hydroxylated α-Al2O3(0001) (15.3 bridging OH/nm²), C atom (in a molecule with no bond to the surface; bonded to N and 2 C; C-N 1.36 Å, C-C 1.40 to 1.41 Å) of intact adsorbed benzotriazole, adsorbed at an areal density of 0.73/nm²
functional: r2SCAN+rVV10
height along the surface normal, measured from the adsorbate-free slab's topmost heavy atom: 2.8 Å

zinc-blende gallium arsenide, Pt in an interstitial position, charge +1, spin 1/2, about C1 symmetry, nucleus: As with 4 Ga at 2.41 to 2.47 Å, 3.93 Å from the atom with the most spin
functional: HSE06
remark: the isotropic part lacks core polarization; in a test radical the isotropic part was over 25% off the all-electron value
principal HFCC A(⁷⁵As), smallest in magnitude: 7.41 MHz
principal HFCC A(⁷⁵As), intermediate in magnitude: 8.35 MHz
largest-magnitude principal value of the ⁷⁵As hyperfine tensor: 42.5 MHz